DFT results

NaLiCa$_4$Sb$_2$O$_2$ (Pmm2, orthorhombic) by HSE => smallest principal electron effective mass (HSE06) 0.20 m_0, HSE06 electron effective mass along the heaviest direction 4.29 m_0, minimum vertical separation between the two lowest conduction bands near the CBM (HSE06) 0.20 eV, assured electron Fermi-surface complexity factor N$_v$*K* at the HSE06 level 2.1, assured electron density-of-states effective mass (HSE06) 0.56 m_0, HSE06 minimum same-k energy spacing from the lowest conduction band to the next near the conduction band minimum (up to 5 eV) 0.20 eV
Zr$_2$NbTe$_7$ (I4/mmm, tetragonal), carriers: electrons by HSE => smallest principal electron effective mass (HSE06) 0.34 m_0, HSE06 electron effective mass along the heaviest direction 1.13 m_0, assured electron density-of-states effective mass (HSE06) 0.39 m_0, n-type Fermi surface complexity factor N$_v$*K* from HSE06 3.6, assured electron Fermi-surface complexity factor N$_v$*K* at the HSE06 level 0.9, minimum vertical separation between the two lowest conduction bands near the CBM (HSE06) 0.64 eV
Tl$_2$SrTe$_2$ (R-3m, rhombohedral), carriers: both by HSE => smallest principal electron effective mass (HSE06) 0.31 m_0, HSE06 electron effective mass along the heaviest direction 0.44 m_0, assured electron density-of-states effective mass (HSE06) 1.26 m_0, n-type Fermi surface complexity factor N$_v$*K* from HSE06 7, assured electron Fermi-surface complexity factor N$_v$*K* at the HSE06 level 7, minimum vertical separation between the two lowest conduction bands near the CBM (HSE06) 0.46 eV
indium hydroxide (In(OH)$_3$) (R-3, rhombohedral), carriers: electrons by HSE => smallest principal electron effective mass (HSE06) 0.37 m_0, HSE06 electron effective mass along the heaviest direction 0.38 m_0, m*$_{DOS}$,e (HSE06) 0.37 m_0, assured electron density-of-states effective mass (HSE06) 0.37 m_0, n-type Fermi surface complexity factor N$_v$*K* from HSE06 1, assured electron Fermi-surface complexity factor N$_v$*K* at the HSE06 level 1
HgPt$_2$Se$_2$S$_2$ (P2/m, monoclinic), carriers: electrons by HSE => smallest principal electron effective mass (HSE06) 0.30 m_0, HSE06 electron effective mass along the heaviest direction 2.26 m_0, assured electron density-of-states effective mass (HSE06) 0.78 m_0, n-type Fermi surface complexity factor N$_v$*K* from HSE06 7.5, assured electron Fermi-surface complexity factor N$_v$*K* at the HSE06 level 1.5, minimum vertical separation between the two lowest conduction bands near the CBM (HSE06) 0.46 eV
GeSiAs$_2$ (Cm, monoclinic), carriers: electrons by HSE => smallest principal electron effective mass (HSE06) 0.11 m_0, HSE06 electron effective mass along the heaviest direction 6.67 m_0, assured electron density-of-states effective mass (HSE06) 0.82 m_0, n-type Fermi surface complexity factor N$_v$*K* from HSE06 4.5, assured electron Fermi-surface complexity factor N$_v$*K* at the HSE06 level 4.5, minimum vertical separation between the two lowest conduction bands near the CBM (HSE06) 0.63 eV
NaLu6Sn2N9 (P-31m), carriers: electrons by HSE => smallest principal electron effective mass (HSE06) 0.37 m_0, HSE06 electron effective mass along the heaviest direction 0.40 m_0, assured electron density-of-states effective mass (HSE06) 0.96 m_0, n-type Fermi surface complexity factor N$_v$*K* from HSE06 3.9, assured electron Fermi-surface complexity factor N$_v$*K* at the HSE06 level 3.9, minimum vertical separation between the two lowest conduction bands near the CBM (HSE06) 1.27 eV
olivine-type LiInGeO$_4$, carriers: electrons by HSE => smallest principal electron effective mass (HSE06) 0.33 m_0, HSE06 electron effective mass along the heaviest direction 0.37 m_0, m*$_{DOS}$,e (HSE06) 0.35 m_0, assured electron density-of-states effective mass (HSE06) 0.35 m_0, n-type Fermi surface complexity factor N$_v$*K* from HSE06 1, assured electron Fermi-surface complexity factor N$_v$*K* at the HSE06 level 1
Tl$_4$CaO$_3$ (R-3m, rhombohedral), carriers: both by HSE => smallest principal electron effective mass (HSE06) 0.20 m_0, HSE06 electron effective mass along the heaviest direction 24.77 m_0, m*$_{DOS}$,e (HSE06) 1.31 m_0, assured electron density-of-states effective mass (HSE06) 1.31 m_0, n-type Fermi surface complexity factor N$_v$*K* from HSE06 8.9, assured electron Fermi-surface complexity factor N$_v$*K* at the HSE06 level 8.9
CdZn$_2$BeTe$_4$ (P-4m2, tetragonal), carriers: both by HSE => smallest principal electron effective mass (HSE06) 0.15 m_0, HSE06 electron effective mass along the heaviest direction 0.17 m_0, assured electron density-of-states effective mass (HSE06) 0.14 m_0, n-type Fermi surface complexity factor N$_v$*K* from HSE06 0.9, assured electron Fermi-surface complexity factor N$_v$*K* at the HSE06 level 0.9, minimum vertical separation between the two lowest conduction bands near the CBM (HSE06) 0.23 eV
TiSn$_5$O$_{12}$ (Pc, monoclinic), carriers: electrons by HSE => smallest principal electron effective mass (HSE06) 0.23 m_0, HSE06 electron effective mass along the heaviest direction 30.77 m_0, assured electron density-of-states effective mass (HSE06) 0.48 m_0, n-type Fermi surface complexity factor N$_v$*K* from HSE06 1.4, assured electron Fermi-surface complexity factor N$_v$*K* at the HSE06 level 1.4, minimum vertical separation between the two lowest conduction bands near the CBM (HSE06) 0.44 eV
KBC$_5$ (P-6m2, hexagonal), carriers: electrons by HSE => smallest principal electron effective mass (HSE06) 0.11 m_0, HSE06 electron effective mass along the heaviest direction 12.17 m_0, assured electron density-of-states effective mass (HSE06) 0.92 m_0, n-type Fermi surface complexity factor N$_v$*K* from HSE06 15.4, assured electron Fermi-surface complexity factor N$_v$*K* at the HSE06 level 12.9, minimum vertical separation between the two lowest conduction bands near the CBM (HSE06) 0.00 eV